Computed values

Formula; Space group; System; Method; Result; expt.
orthorhombic HZO; Pmmn; ε_biax = +2% in the (001) plane; PBEsol; "maximum first-shell Zr–neighbour separation r_max 2.091 Å; lattice strain perpendicular to the (001) planes -0.754 %"; -
monoclinic NiZr₂P; P2₁/m; -; PBE; average DOS within approximately ±0.2 eV of the Fermi level 0.745 states/eV per atom; -
monoclinic SnGaScMgN₄; Pm; ε_biax = +3.6% in the (100) plane; GW (G0W0 from PBE); calculated band gap 1.7 eV; -
rock-salt vanadium nitride; -; -; r²SCAN; "D_calc 6.234 g/cc; ⟨d_NN⟩ 2.053 Å; a-axis length 4.106 Å; ⟨d⟩ from the V site to its 6 NNs 2.053 Å"; density 6.11 g/cm³ (cubic), a = 4.137 Å (fcc)